Calculated properties

| crystal | symmetry | theory | bulk modulus [GPa] |
|---|---|---|---|
| Co2 Fe1 Mn3 Ni6 | No. 25 | MACE-MPA-0 (machine-learned potential) | 170 |
| W2VS5Te | P3m1 | r2SCAN+D3(BJ) | 54 |
| CoPt | P-3m1 | EAM (force field) | 230 |
| Na1 P1 Rb2 | No. 194 | SevenNet-0 (machine-learned potential) | 14 |
| Hf2 Pt1 Te6 | No. 148 | r2SCAN+D3(BJ) | 26 |
| Cd1 Cs1 La1 Se3 | No. 63 | PET-OMat-S (machine-learned potential) | 19 |
| S2 Sn1 Zn1 | No. 156 | PET-MAD-S 1.6+D3(BJ) (machine-learned potential) | 33 |
| La1 Sn1 Te3 | No. 162 | MACE-MPA-0+D3(BJ) (machine-learned potential) | 26 |